We ran r2SCAN meta-GGA on a Ba dopant on a C site in silicon carbodiimide nitride (Aea2, No. 41) (remark: this charge state isn't settled) and found that its nearest-neighbor Ba-N distance (charge state +1) is 2.59 Å, its displacement of Ba from the lattice site in charge state +1 is 2.10 Å, its nearest-neighbor Ba-N distance (charge state -1) is 2.49 Å, its displacement of Ba from the lattice site in charge state -1 is 1.89 Å, its nearest-neighbor Ba-N distance (charge state -2) is 2.29 Å and its displacement of Ba from the lattice site in charge state -2 is 1.73 Å.